Simulation summary

Formula	Symmetry	Method	Mean hole effective mass mh* [m_0]
AlBe₃Ga₇I₁₆	P1, no. 1	r2SCAN+rVV10, averaged at 300 K	1.94
TlGaF6	R-3	r2SCAN+rVV10, averaged at 300 K	4.07
vacancy-ordered double perovskite Cl₆K₂Ti	-	r2SCAN+rVV10, averaged at 300 K	1.76
delafossite AgO₂Sc	R3̄m, no. 166	r2SCAN+rVV10, averaged at 300 K	0.90